Calculated properties

| Formula | Functional | Remark | ΔEr (each adsorbed species calculated separately) [eV] |
|---|---|---|---|
| formation of cyclo[CCCH2CHCCCHCH2]* and H* from cyclo[CCCH2CHCCHCHCH2]* on the Rh(211) facet | r2SCAN+rVV10//rev-vdW-DF2 | not checked against measurements; the slab's lower magnetic state isn't used | -0.38 |